| formula | symmetry | case | method | remark | result |
|---|---|---|---|---|---|
| HfZr3Se6Te2 | P3m1 | at 4.5 GPa | r2SCAN | - | electronic density of states near the Fermi level (within about 0.4 eV) 0.200 states/eV per atom |
| C16H11BrO | P2_1/c, monoclinic | under 3 GPa pressure | rVV10 | doubtful: the cell isn't fully relaxed | computed smallest valence-to-conduction band gap at the same k-point 1.645 eV |